Calculated properties

transition state of the gas-phase protolysis Mo(CH2CHCH2)Cp(CO)2 + HI → Mo(CH2CHCH2)I(CO)2 + CpH, reaction path with spin multiplicity 1 by ωB97X-D3(BJ) -> H···C separation in the nascent bond 1.33 angstrom, Mayer bond index for the forming H-C bond 0.46